Calculated properties

Within DD-PBE0 on HSE06 geometries, Sn on Ge's site next to a vacancy of Si in zinc-blende SiGe (F-43m) (an ordered alloy, charge +1, spin 1/2, about Cs symmetry) (remark: sensitive to the k-mesh) is found to have a total spin population on the Ge atoms of 0.60 electrons, a total spin population on the Si atoms of 0.39 electrons and a total spin population on the Sn atoms of 0.00 electrons.

Within PBEsol on HSE06 geometries, the Zr_Si–Ge_Si center in quartz (SiO₂) (P3₂21, trigonal) (charge -1, spin 1/2, about C1 symmetry) (remark: a lower, rearranged state exists) is found to have a total spin population on the Ge atoms of 0.49 electrons, a total spin population on the O atoms of 0.47 electrons, a total spin population on the Si atoms of 0.03 electrons and a total spin population on the Zr atoms of 0.01 electrons.

The N_O–Hf_Ge center in α-quartz GeO₂ (charge +1, spin 1, about C1 symmetry) was studied in DD-PBE0 on HSE06 geometries, where its total spin population on the Ge atoms equals 0.00 electrons, its total spin population on the Hf atoms equals -0.02 electrons, its total spin population on the N atoms equals 1.89 electrons and its total spin population on the O atoms equals 0.13 electrons.

Within r²SCAN on HSE06 geometries, the Si_Ge–S_Ge center in Ge-I (at the measured lattice, charge +1, spin 1/2, about Cs symmetry) is found to have a total spin population on the Ge atoms of 0.88 electrons, a total spin population on the S atoms of 0.11 electrons and a total spin population on the Si atoms of 0.01 electrons.